DFT results

PBEsol predicts that a (11-20) film of AuBi2As (about 10 Å thick (on the ordered crystal's own axes)) has an a of 7.126 angstrom, a unit-cell edge length b of 7.332 angstrom, a mean distance to the closest neighbouring atom of 2.822 angstrom and a thickness excluding van der Waals radii of 8.331 angstrom.
PBEsol predicts that the point defect Si(Ga) (5-fold site) in tetragonal Ga6Tb [P4/nbm] (1 of 24 replaced) has an a of 5.853 angstrom, a lattice constant c of 7.512 angstrom, an average bond length at the dopant site (5 nearest neighbors) of 2.562 angstrom and a relative change in volume per atom of -0.282 %.
HSE06 gives the point defect In(Nb) in monoclinic NbLi2O3 [C2/m] (1 of 6 replaced) an a of 5.249 angstrom, a unit-cell edge length b of 8.917 angstrom, a lattice constant c of 5.259 angstrom, an average bond length at the dopant site (6 nearest neighbors) of 2.153 angstrom and a relative change in volume per atom of 2.011 %.
PBEsol predicts that the point defect Ce(Ti) in TiO2-II (1 of 8 replaced) has an a of 4.641 angstrom, a unit-cell edge length b of 5.548 angstrom, a lattice constant c of 4.975 angstrom, an average bond length at the dopant site (6 nearest neighbors) of 2.208 angstrom and a relative change in volume per atom of 5.275 %.
r2SCAN+rVV10 gives hexagonal MoTe2 [P-6m2] an a of 3.537 angstrom, a lattice constant c of 7.830 angstrom, a calculated density of 6.873 g/cm³, a mean distance to the closest neighbouring atom of 2.720 angstrom and an average spacing between neighboring layers of 7.830 angstrom. Experimentally, MoTe2 (P63/mmc) has a density of 7.7 g/cm³.
r2SCAN predicts that tetragonal Sr3AsClBr2 [P4/mmm] has an a of 6.168 angstrom and a lattice constant c of 6.274 angstrom.
r2SCAN gives Sc substituting for Ta in A15 Ta3Au [Pm-3n] (4.17% Sc) an a of 5.216 angstrom, an average bond length at the dopant site (14 nearest neighbors) of 3.050 angstrom and a relative change in volume per atom of 0.317 %.
r2SCAN predicts that the point defect Cd(Ag) in orthorhombic Al5Ag2Sr [Immm] (1 of 8 replaced) has an a of 4.187 angstrom, a unit-cell edge length b of 7.508 angstrom, a lattice constant c of 10.18 angstrom, an average bond length at the dopant site (7 nearest neighbors) of 2.764 angstrom and a relative change in volume per atom of 0.869 %.
r2SCAN predicts that the point defect N(S) in monoclinic Nb3S [C2] (1 of 8 replaced) has an a of 11.36 angstrom, a unit-cell edge length b of 10.35 angstrom, a lattice constant c of 4.839 angstrom, an average bond length at the dopant site (8 nearest neighbors) of 2.465 angstrom and a relative change in volume per atom of -1.235 %.
r2SCAN predicts that Si substituting for Al (14-fold site) in ScTiNi4Al2 [P4/mmm] (1 in 8) has an a of 4.176 angstrom, a lattice constant c of 5.933 angstrom, an average bond length at the dopant site (14 nearest neighbors) of 2.739 angstrom and a relative change in volume per atom of -0.760 %.
r2SCAN predicts that tetragonal RhIrY2 [P4/mmm] has an a of 4.861 angstrom and a lattice constant c of 3.375 angstrom.
HSE06 gives the point defect Se(Br) (2-fold site) in rhombohedral Tl2LaRbBr6 [R3] (8.33% Se doping) an a of 8.190 angstrom, a lattice constant c of 21.96 angstrom, a mean dopant–nearest-neighbour distance of 2.817 angstrom and a relative change in volume per atom of -1.911 %.
r2SCAN gives monoclinic PbS [P2_1/m] an a of 5.943 angstrom, a unit-cell edge length b of 4.012 angstrom and a lattice constant c of 10.16 angstrom.
r2SCAN gives cubic Ir2La2O7 [Fd-3m] an a of 10.49 angstrom.
PBEsol predicts that tetragonal Al2Ir3Mn [P4/mmm] has an a of 2.956 angstrom and a lattice constant c of 9.206 angstrom.
r2SCAN predicts that Zr substituting for Ca in Sr2Ca6Ir [Fm-3m] (1 in 24) has an a of 11.36 angstrom, a mean dopant–nearest-neighbour distance of 2.435 angstrom and a relative change in volume per atom of -2.085 %.
r2SCAN gives Sn substituting for Tl (10-fold site) in Sr5Tl3 [Fmmm] (1 in 12) an a of 12.47 angstrom, a unit-cell edge length b of 12.48 angstrom, a lattice constant c of 16.11 angstrom, an average bond length at the dopant site (10 nearest neighbors) of 3.711 angstrom and a relative change in volume per atom of -0.463 %.
r2SCAN predicts that tetragonal InZn4Ag3La2 [P-4m2] has an a of 4.392 angstrom and a lattice constant c of 11.10 angstrom.
r2SCAN gives monoclinic CuAu4Pd3 [C2/m] an a of 8.713 angstrom, a unit-cell edge length b of 4.055 angstrom, a lattice constant c of 8.078 angstrom, a calculated density of 15.37 g/cm³, a mean distance to the closest neighbouring atom of 2.763 angstrom and a conventional unit cell angle β of 117.6 °.
r2SCAN gives orthorhombic CrV5 [Cmmm] an a of 4.049 angstrom, a unit-cell edge length b of 12.89 angstrom and a lattice constant c of 2.965 angstrom.
r2SCAN gives monoclinic Ga5SiP2As3Sb [Cm] (well-separated dopants) an a of 13.88 angstrom, a unit-cell edge length b of 8.118 angstrom, a lattice constant c of 11.82 angstrom and a minimum Si–Si separation of 5.654 angstrom.
HSE06 gives the point defect Te(Cl) (site 2 of 3) in orthorhombic Nb2Cs5S4Cl9 [Immm] (1 of 18 replaced) an a of 7.426 angstrom, a unit-cell edge length b of 10.68 angstrom, a lattice constant c of 16.59 angstrom and a relative change in volume per atom of 1.775 %.
r2SCAN predicts that Co4Pd [R-3m] has an a of 2.566 angstrom, a lattice constant c of 30.96 angstrom, a calculated density of 9.654 g/cm³, a mean distance to the closest neighbouring atom of 2.472 angstrom and a shortest interatomic contact of 2.449 angstrom.
r2SCAN gives the point defect N(O) (site 4 of 7) in orthorhombic Zn3Mg4O7 [Imm2] (7.14% N doping) an a of 3.011 angstrom, a unit-cell edge length b of 4.207 angstrom, a lattice constant c of 21.04 angstrom, an average bond length at the dopant site (6 nearest neighbors) of 2.113 angstrom and a relative change in volume per atom of 0.408 %.